crystal & symmetry & case & theory & remark & result \\
\hline
orthorhombic ZnAlGaSe$_{2}$S$_{2}$ & P222, #16 & - & MS1 & - & formation energy from the elements -0.83 eV/atom \\
rhombohedral Ti$_{7}$TaC$_{4}$ & R3m, #160 & W at the Ta position, 1 in 4 & r²SCAN+rVV10 & - & density of electronic states g(E) within roughly 0.4 eV on either side of the Fermi level 0.554 states/eV per atom \\
orthorhombic Ba$_{2}$SnPbRh$_{2}$Ge$_{4}$ & Amm2, #38 & - & DFT-r2SCAN & - & volume 23.4 Å3/atom \\
monoclinic BaGaTaO$_{5}$ & C2/c, #15 & - & r²SCAN0 & - & theoretical widest DOS gap near the Fermi level E$_{F}$ 6.247 eV; theoretical gap between the highest occupied and lowest unoccupied levels 6.247 eV \\
Ge10Si3C3 & P3m1 & neutral Ge vacancy (site 3 of 10), 48-atom cell & DFT-r2SCAN & - & maximum host-atom displacement 1.829 Å \\
monoclinic SnGe$_{5}$SeTe$_{5}$ & Pm, #6 & Ga at the Sn position, 1 in 4 & r²SCAN+rVV10 & doubtful: it includes the strain energy of another functional's geometry & substitution energy E$_{sub}$ 0.13 eV \\
tetragonal Y$_{2}$Pd$_{3}$RhGe$_{4}$ & P$\bar{4}$m2, #115 & neutral Pd on the Ge site (site 2 of 3), 40-atom cell, from the pure elements & DFT-HSE06 & doubtful: it includes the strain energy of another functional's geometry & formation energy E$_{f}$ -0.45 eV \\
rhombohedral BaB$_{2}$PbO$_{6}$ & R$\bar{3}$, #148 & - & DFT-HSE06 & - & theoretical widest DOS gap near the Fermi level E$_{F}$ 3.696 eV; theoretical gap between the highest occupied and lowest unoccupied levels 3.696 eV \\